First-principles data

According to HSE06, cubic perovskite calcium ruthenium trioxide has a computed energy band gap of 0.0 eV. Measurements on CaRuO3 (Pnma) find a band gap of 0 eV (a metal, no gap).

At the PBE+U level, tetragonal Cr3Cu2La2O10 (I4/mmm, no. 139) shows a lattice parameter a of 3.916 angstrom and a c lattice constant of 25.46 angstrom.

According to MACE-MPA-0 (machine-learned potential), SrTiN2 (P4/nmm) has a bulk modulus K of 114 GPa.

According to PBE, a two-dimensional (2D) nanosheet of InYTe2Cl2 has a me* of 0.82 m_e.